Computed values

In6PAs3Sb2 (P-4m2, tetragonal), neutral As-on-Sb antisite defect, 24-atom supercell, referenced to the pure elements / DFT (r2SCAN) / formation enthalpy: -0.38 eV
Hf2TiS4Se2 (C2/m, monoclinic) / HSE06+D3 / mean atomic volume: 22.6 A^3/atom
L1₂-ordered Pt3Ag, Pt-site Ga, with 8.33% gallium / DFT-PBEsol / average DOS within approximately ±0.4 eV of the Fermi level: 0.808 states/eV per atom
Fe2Pd6CuAg (Cm, monoclinic) / EAM (force field) (remark: doubtful: the cell and its end members may not have kept one structure) / alloy formation enthalpy from the C2/m parent compounds FePd3Cu and FePd3Ag: 1.519 meV atom⁻¹